compound; symmetry; system; functional; result
cubic Ag3HfNaTe4; P-43m; uniaxially strained by +2.4% along [001]; PBEsol; calculated bandgap 1.50 eV
orthorhombic Al2Ga2MgO8Zn; Imm2; (001) biaxial strain, ε = -1.5%; PBE0; "E_onset (α = 10 μm⁻¹) 6.996 eV; reflectivity R(λ = 589 nm) 6.936 %; 589 nm refractive index 1.715; imaginary part of the refractive index at 589 nm 0.000; 193 nm refractive index 1.989; imaginary part of the refractive index at 193 nm 0.063"